We ran r²SCAN+rVV10 on a surface W atom (bonded to 10 W, and to N of the adsorbate; 0.1 Å above the adsorbate-free surface's top heavy atom; one of 2 alike) beside intact adsorbed SiMe2(NMe2)2 on bare W(110) (coverage 0.88 per nm²) (remark: at best metastable, as a reacted form is lower) and found that its lower end of the W–W bond-length range is 2.75 Å, its largest bond length d(W–W) is 3.20 Å and its length of the W-N bond to the adsorbed species is 2.38 Å.
When the gas-phase reaction GaH2(NMe2) → GaH3 + MeN=CH2 is calculated with PBE0-D3(BJ), the absolute wavenumber of the transition state's imaginary normal mode is 665 1/cm, the transition-state C-H bond length (bond being broken) is 1.718 Å, the transition-state Ga-N bond length (bond being broken) is 2.072 Å and the TS Ga-H bond distance (bond being made) is 1.696 Å.
We ran PBEsol ΔSCF on r²SCAN+rVV10 geometries on a surface Si atom (bonded to F and 2 N, and to O of the adsorbate; 0.7 Å below the adsorbate-free surface's top heavy atom) beside reacted H2O (split into OH (on Si) and H (on N)) on amorphous Si3N4 with 4.3 F and 4.3 NH per nm² (coverage 0.86 per nm²) (remark: its lab check passed, but had no case like this; one small patch, and a learned potential made the glass; the surface is metastable, as it has a lower form; other products may be lower) and found that its Si 2p3/2 core-electron binding energy (CEBE) from the adsorbate-free substrate's vacuum level on a scale anchored to one measured line is 108.03 eV and its Si 2p3/2 core-level shift with respect to the substrate line is 1.17 eV.
We ran r²SCAN+rVV10 on HfCp(NMe2)3 adsorbed on AlN(0001), with NH2 on three in four of the top Al atoms and NH3 on the rest (molecular adsorption, coverage 1.00 nm⁻²) (remark: the slab has an unscreened polarization field) and found that its nearest nonbonded approach of adsorbate H to surface H is 2.12 Å, its largest Δr(Hf–C) upon adsorption is -0.050 Å, its largest Δr(Hf–N) upon adsorption is 0.019 Å and its largest Δr(C–N) upon adsorption is 0.011 Å.
We ran LDA on wurtzite GaN with Ca on 8.33% of the cation sites and Sn on 8.33% of the cation sites (stress-free, one quasi-random Ga40Ca4Sn4N48 cell) (remark: the same calculation in r2SCAN+rVV10 missed its lab check) and found that its electronic dielectric constant in the basal plane is 6.07 and its ε∞ (E ∥ c) is 6.25.
We ran rev-vdW-DF2 on the reaction Al(N(CH3)2)Cl* → AlCl* + N(CH3)2* on Al-terminated RuAl(100) and found that its breaking Al-N bond distance at the TS is 3.15 Å, its TS imaginary mode frequency with a frozen slab (absolute value) is 120 1/cm, its Bader charge on the adsorbate in the transition state (net) is -1.06 e and its change in forward activation energy on including zero-point energy is -0.07 eV.
We ran HSE06-D3(BJ)//r²SCAN+rVV10 on the reaction O-H* + O-AlEt2* → (O)2AlEt* + C2H6 (later ligand exchange; following O-H* + AlEt3 → O-AlEt2* + C2H6; the grafted Al is bonded to one O and one OH of the surface) on a-InGaZnO4 with 6.9 OH/nm² (surface supercell of 1.16 nm²) (remark: not checked against measurements; one patch of a glass that a learned potential made; other bonds change too) and found that its reaction energy including product desorption is 1.23 eV.
When the sublimation Zn2(C10H12NO)2(Et)2(s) → Zn2(C10H12NO)2(Et)2(g) (C10H12NO has SMILES CC(C)N=c1cccccc1[O-]) (P-1 molecular crystal with 1 formula unit in the primitive unit cell) is calculated with PBE0-D4//rev-vdW-DF2 (remark: the same calculation in rev-vdW-DF2 missed its lab check on differences between like compounds), the static sublimation energy without vibrational contributions is 163.5 kJ/mol, the ΔH_sub(298 K) estimated as ΔE_static − 2RT is 158.5 kJ/mol and the ΔE_disp (D4 part of the static sublimation energy) is 179.0 kJ/mol.
When a C dangling bond (backed by three Si) near the interface of nitrided SiO2 on 4H-SiC(11-20) (depth 0.8 Å in 4H-SiC, interface 1) is calculated with TASK (remark: one site in one model; the same calculation in HSE06 failed its lab check), the spacing of the (q/q−1) and (q+1/q) charge transition levels, U_eff = ε(q/q−1) − ε(q+1/q), at q = 0 is 1.75 eV.
When the reaction HBr(g) → Br(surface) + 1/2 H2(g) on initially clean Cu(100) after adsorption of 7.9 Br atoms per nm² (cell area 1.01 nm²) is calculated with RPBE//r²SCAN+rVV10 (remark: r2SCAN+rVV10 missed its lab check), the mean energy change of the reaction on going from zero to this coverage is -0.79 eV.
When O-site C in β-Ga2O3 (threefold-coordinated O site with two tetrahedral Ga neighbors, neutral charge state, C relaxed off-center, defect concentration 1×10²⁰ cm⁻³) is calculated with HSE06 (partly with r²SCAN force constants) + T-matrix and Boltzmann transport (remark: the same calculation in r2SCAN missed its lab check; the longest shear waves are probably too slow), the mean phonon-defect scattering rate at 1 THz (mass perturbation only) is 0.00023 ns⁻¹.
When an unsupported (11-20) slab of corundum-type α-Al2O3 (space group R-3c) containing 8 cation layers (indices defined for lattice constants 4.8, 4.8, 13.0 Å, nothing adsorbed) is calculated with r²SCAN+rVV10 (remark: not checked against measurements), the specific surface energy (mean of both faces) is 2.53 J m-2, the energy relative to the bulk α (corundum, R-3c) phase is 351.3 meV per cation and the unsigned vacuum potential jump ΔV_vac between opposite faces is 0.00 eV.
When the reaction O-H* + MoO2Cl2 → O-MoO2Cl* + HCl at a full inhibitor layer of hexamethyldisilazane (bound by SiMe3(NHSiMe3) + H* → SiC3H9* + SiC3H11N; 2.8 per nm²), less one molecule per cell, on a-SiO2 (4.1 OH/nm²) (A = 1.45 nm², P = 10 Pa) is calculated with transition-state theory on HSE06-D3(BJ)//r²SCAN+rVV10 (remark: not checked against measurements; one patch of a glass that a learned potential made; the slab has a lower form; with estimated vibrations), the Arrhenius activation energy of the reaction from the adsorbed state at 400 °C is 0.73 eV, the log10(k/s⁻¹) from the adsorbed state at 400 °C is 6.8, the log10 of the rate constant of the reverse reaction in s⁻¹ at 400 °C is 8.5, the Arrhenius activation energy for desorption of the gaseous product at 400 °C is 0.38 eV, the log10 of the rate coefficient for desorption of the gaseous product in s⁻¹ at 400 °C is 12.2 and the log10 of the reaction probability per surface collision at 400 °C is -5.7.
We ran r²SCAN+rVV10 on Sr4Ti3O10 in the Ruddlesden-Popper structure ((001) film at 0% biaxial strain, space group Cmce, the ideal Ruddlesden-Popper cell's axes a ≤ b) (remark: this method missed its lab check; its symmetry isn't settled; r2SCAN+rVV10 missed a lab check of how strain shifts anatase's soft mode) and found that its soft phonon frequency for polarization along a is 72 1/cm, its wavenumber of the soft transverse optical phonon polarised along b is 72 1/cm, its frequency of the soft mode polarized along c is 181 1/cm, its ratio of the soft-mode dielectric strength to the ionic permittivity along a is 0.25, its relative contribution of the soft mode to the lattice dielectric constant along b is 0.25 and its fraction of the c-axis ionic permittivity due to the soft mode is 0.30.
We ran RPBE on hydrogen at the Σ7 (21-30)[0001] symmetric tilt grain boundary in hcp ruthenium (solute coverage of one atom per 0.61 nm²) (remark: only its sign in r2SCAN was checked against measurements; the host has moments that may be an artifact) and found that its Rice-Wang change in work of separation per solute atom, solute left in its as-cleaved position (negative if embrittling) is -0.52 eV.
When a B atom (in BCl2; bonded to 2 Cl, and to O of the surface) of reacted BCl3 (split into BCl2 (on Mo and O) and Cl (on Mo)) on Mo(110) surface with a 1/2 ML (2×1) oxygen overlayer in threefold sites (surface coverage 0.89 nm⁻²) is calculated with r²SCAN ΔSCF on r²SCAN+rVV10 geometries (remark: its lab check passed, but had no case like this; other products may be lower), the Fermi-referenced B 1s XPS binding energy calibrated to a single measured peak is 192.03 eV.
We ran r²SCAN+rVV10 on the etch step *Ga + *OH + HF(g) + H2O(g) → *Ga-F + H2O(g) + H2O(g) (HF turning OH into H2O, with H2O as the proton's relay) on GaN(10-10), with one OH on each top Ga and one H on each top N (0.99 nm² cell) (remark: not checked against measurements) and found that its total binding energy of the two coadsorbed reactants relative to the free molecules and surface (negative if bound) is -1.38 eV, its reaction energy ΔE_r (free reactants → free products) is -0.25 eV, its reaction energy from separated reactants to separated products at the most favorable site found is -0.25 eV, its reaction energy from separated reactants to adsorbed products is -1.46 eV and its combined desorption energy of the two volatile products is 1.21 eV.
We ran r²SCAN+rVV10 on Ce-substituted Pca2₁ ZrO2, 25% of cation sites (zero stress, single Zr24Ce8O64 SQS, lowest-energy unconstrained switching path found, 32 f.u. reversed) (remark: the polar phase is strongly distorted) and found that its volume per cation site (TS) is 35.69 Å^3 and its theoretical E_gap (at the transition state) is 2.33 eV.
We ran r²SCAN+rVV10 on the reaction NH3(g) → NH2* + H* (dissociative adsorption) at neighbouring atoms of two dimers in one row (bare Ge and bare Ge) on clean Si(001)-(2×1) surface (surface supercell of 2.36 nm²) (remark: not checked against measurements; a state with two lone dangling bonds may have a lower, spin-polarized form) and found that its energy of the product relative to the separated reactants is -0.98 eV.
We ran CCSD(T)//PBE0-D3(BJ) on the gas-phase reaction SnMe3(CH2tBu) → SnMe3 + CH2tBu and found that its bond dissociation enthalpy (BDE) at 298 K is 287.1 kJ/mol.
When Au_Al-V_Al pair in AuAl [#11] (cell_angle_beta 92) is calculated with r²SCAN + transition-state theory with r²SCAN vibrations (remark: this method missed its lab check on diffusion in compounds; a lower path may exist), the log10 of the defect's own diffusion coefficient in cm²/s at 300 °C across (100) is -9.5.
When TaRuB [#51] (r2SCAN-relaxed structure, b < c < a) is calculated with r²SCAN + Boltzmann transport with a constant relaxation time (remark: this method missed its lab check on Hall coefficients for a constant mean free path; a component's sign depends on the scattering that is assumed; so anisotropic that a polycrystal's value can lie far from the mean), the ordinary Hall effect (OHE) coefficient in a weak a-axis magnetic field at 295 K (negative for electrons) is 0.331 ×10⁻¹⁰ m³/C, the normal Hall coefficient at 295 K (low field along b, negative for n-type conduction) is -9.89 ×10⁻¹⁰ m³/C, the low-field ordinary Hall coefficient R_H at 295 K for B ∥ c is -1.73 ×10⁻¹⁰ m³/C and the ordinary Hall coefficient R_0 in the weak-field limit at 295 K, averaged over directions (negative for electron-like carriers) is -3.76 ×10⁻¹⁰ m³/C.
We ran ωB97M-V//ωB97X-D3(BJ) on the gas-phase dissociation WOCl2 → WCl2 + O (remark: not checked against measurements; a ground state's spin is unsure) and found that its bond dissociation energy at 0 K is 7.58 eV.
We ran RPBE//r²SCAN+rVV10 on the reaction AlMe2(OiPr) → AlMe(OiPr)* + Me* (AlMe2(OiPr) = isopropoxodimethylaluminium) on clean Co(0001) (supercell area of 0.84 nm²) (remark: not checked against measurements) and found that its reaction energy from the separated reactants to the adsorbed products is -0.24 eV.